ZrAgAl [P-6m2]
functional: MACE-MPA-0 (machine-learned potential)
elastic constant C44: 55.24 GPa
Poisson's ratio (Hill average): 0.261
longitudinal speed of sound in a polycrystal: 4.972 km/s
transverse speed of sound in a polycrystal: 2.829 km/s
elastic Debye temperature: 351.7 K

CaMgSe2 [R-3m]
functional: PET-OMAD-S (machine-learned potential)
elastic constant C44: 38.27 GPa
Poisson's ratio (Hill average): 0.230
longitudinal speed of sound in a polycrystal: 4.944 km/s
transverse speed of sound in a polycrystal: 2.927 km/s
elastic Debye temperature: 341.4 K

CdHg2Cu2Te5 [R3m]
functional: PET-OMAD-S (machine-learned potential)
elastic constant C44: 5.72 GPa
Poisson's ratio (Hill average): 0.403
longitudinal speed of sound in a polycrystal: 2.888 km/s
transverse speed of sound in a polycrystal: 1.162 km/s
elastic Debye temperature: 126.0 K

Na5CuSbAs [R3m]
functional: PET-MAD-S 1.6 (machine-learned potential)
elastic constant C44: 4.33 GPa
Poisson's ratio (Hill average): 0.326

LaAlWO6 [P312]
functional: PET-MAD-S 1.6 (machine-learned potential)
elastic constant C44: 60.77 GPa
Poisson's ratio (Hill average): 0.313
longitudinal speed of sound in a polycrystal: 6.048 km/s
transverse speed of sound in a polycrystal: 3.156 km/s
elastic Debye temperature: 449.9 K

BaPdAu2 [R-3m]
functional: PET-MAD-S 1.6 (machine-learned potential)
elastic constant C44: 13.58 GPa
Poisson's ratio (Hill average): 0.338
longitudinal speed of sound in a polycrystal: 2.889 km/s
transverse speed of sound in a polycrystal: 1.428 km/s
elastic Debye temperature: 162.6 K

V5RhZn2 [P-4m2]
functional: MACE-MPA-0 (machine-learned potential)
elastic constant C44: 42.63 GPa
Poisson's ratio (Hill average): 0.332
longitudinal speed of sound in a polycrystal: 5.388 km/s
transverse speed of sound in a polycrystal: 2.705 km/s
elastic Debye temperature: 379.7 K

PtPb2 [Fm-3m]
functional: DFT-PBEsol
elastic constant C44: 10.40 GPa
Poisson's ratio (Hill average): 0.410
longitudinal speed of sound in a polycrystal: 2.794 km/s
transverse speed of sound in a polycrystal: 1.091 km/s
elastic Debye temperature: 125.6 K

Mg2Zn5Te7 [R3m]
functional: PET-OMat-S (machine-learned potential)
elastic constant C44: 13.55 GPa
Poisson's ratio (Hill average): 0.314
longitudinal speed of sound in a polycrystal: 3.576 km/s
transverse speed of sound in a polycrystal: 1.861 km/s
elastic Debye temperature: 197.4 K

NaCdP [P-6m2]
functional: PET-OMat-S (machine-learned potential)
elastic constant C44: 1.93 GPa
Poisson's ratio (Hill average): 0.357

Ga2TeSe [R3m]
functional: SevenNet-l3i5+D3(BJ) (machine-learned potential)
elastic constant C44: 7.26 GPa
Poisson's ratio (Hill average): 0.322

Ir2PdSi2 [P4/mbm]
functional: SevenNet-0 (machine-learned potential)
elastic constant C44: 29.15 GPa
Poisson's ratio (Hill average): 0.436
longitudinal speed of sound in a polycrystal: 4.736 km/s
transverse speed of sound in a polycrystal: 1.597 km/s
elastic Debye temperature: 224.0 K

Ba2RuTaO6 [Fm-3m]
functional: DFT-PBEsol
elastic constant C44: 80.85 GPa
largest spin moment on one atom: 0.635 μB
Poisson's ratio (Hill average): 0.281
longitudinal speed of sound in a polycrystal: 6.161 km/s
transverse speed of sound in a polycrystal: 3.398 km/s
elastic Debye temperature: 479.2 K

CaMgLa2 [Fm-3m]
functional: BLYP
elastic constant C44: 27.28 GPa
Poisson's ratio (Hill average): 0.278

CaLuRh2 [P4/mmm]
functional: PET-OMat-S (machine-learned potential)
elastic constant C44: 32.12 GPa
Poisson's ratio (Hill average): 0.297
longitudinal speed of sound in a polycrystal: 3.890 km/s
transverse speed of sound in a polycrystal: 2.091 km/s
elastic Debye temperature: 258.1 K

InGa4AlSb6 [P3m1]
functional: MACE-MPA-0 (machine-learned potential)
elastic constant C44: 20.30 GPa
Poisson's ratio (Hill average): 0.287
Vickers hardness (empirical estimate): 3.562 GPa
longitudinal speed of sound in a polycrystal: 3.908 km/s
transverse speed of sound in a polycrystal: 2.137 km/s
elastic Debye temperature: 226.2 K